First-principles data

Crystal & Space group & Method & Remark & Ratio of bulk modulus to shear modulus & Longitudinal sound velocity [km s⁻¹] & Transverse sound velocity [km s⁻¹] & Average speed of sound [km s⁻¹] & Debye temp. [K] & Amorphous limit of the lattice thermal conductivity [W/mK] \\
\hline
monoclinic Sc$_{2}$CuAs & No. 11 & r2SCAN meta-GGA & metallic, and in good metals electrons carry most of the heat & 1.73 & 5.82 & 3.32 & 3.69 & 417 & 1.0 \\
hexagonal Ti$_{3}$V$_{2}$Ge$_{3}$ & No. 193 & r2SCAN meta-GGA & metallic, and in good metals electrons carry most of the heat & 1.60 & 6.46 & 3.77 & 4.18 & 503 & 1.3 \\
tetragonal HfCo$_{2}$Al$_{5}$ & No. 139 & r2SCAN meta-GGA & metallic, and in good metals electrons carry most of the heat & 1.36 & 6.54 & 3.98 & 4.40 & 542 & 1.4 \\
hexagonal Cu$_{2}$Au$_{3}$Zn$_{3}$ & No. 189 & r2SCAN meta-GGA & metallic, and in good metals electrons carry most of the heat & 3.14 & 3.85 & 1.82 & 2.05 & 246 & 0.68 \\
VS & Cmcm & r2SCAN meta-GGA & - & 1.47 & 6.49 & 3.88 & 4.29 & 511 & 1.3 \\
Ti5TaSb2 & P-4m2 & r2SCAN meta-GGA & metallic, and in good metals electrons carry most of the heat & 2.12 & 5.26 & 2.83 & 3.16 & 360 & 0.89 \\
SnAs2Se4 & R-3m & r2SCAN+rVV10 & - & 1.66 & 3.62 & 2.09 & 2.32 & 240 & 0.52 \\
rhombohedral SrCaPdAl & No. 160 & r2SCAN+rVV10 & metallic, and in good metals electrons carry most of the heat & 3.81 & 3.29 & 1.45 & 1.64 & 154 & 0.35 \\
rhombohedral SrPb$_{2}$Sb$_{2}$ & No. 166 & r2SCAN+rVV10 & - & 1.63 & 2.95 & 1.71 & 1.90 & 174 & 0.33 \\
monoclinic Ca$_{2}$Pd$_{2}$In$_{3}$ & No. 12 & r2SCAN meta-GGA & metallic, and in good metals electrons carry most of the heat & 2.19 & 3.99 & 2.13 & 2.38 & 249 & 0.57 \\
hexagonal CePdSn & No. 189 & r2SCAN meta-GGA & metallic, and in good metals electrons carry most of the heat & 2.10 & 4.10 & 2.21 & 2.47 & 257 & 0.58 \\
monoclinic TiAsTe$_{4}$ & No. 12 & r2SCAN+rVV10 & metallic, and in good metals electrons carry most of the heat & 2.16 & 3.06 & 1.64 & 1.83 & 179 & 0.38 \\
monoclinic La$_{3}$Zn$_{4}$Si$_{2}$ & No. 12 & r2SCAN meta-GGA & metallic, and in good metals electrons carry most of the heat & 1.77 & 4.58 & 2.60 & 2.89 & 303 & 0.68 \\
tetragonal MgTiRhZn & No. 99 & r2SCAN meta-GGA & metallic, and in good metals electrons carry most of the heat & 1.66 & 5.28 & 3.05 & 3.38 & 402 & 1.0 \\
tetragonal La$_{2}$YInO & No. 123 & r2SCAN+rVV10 & metallic, and in good metals electrons carry most of the heat & 1.82 & 4.42 & 2.49 & 2.77 & 283 & 0.62 \\
tetragonal La$_{3}$AgAu$_{2}$ & No. 123 & r2SCAN meta-GGA & metallic, and in good metals electrons carry most of the heat & 3.49 & 3.10 & 1.41 & 1.59 & 158 & 0.36 \\